At the r2SCAN level, an isolated Pt impurity in FeSi-type CoSi shows an E_sol(Pt_Si) of 1.33 eV, an E_sol(Pt_Si) at the solubility limit of 2.01 eV and a volume change per Pt atom substituting for Si of 9.2 Å^3.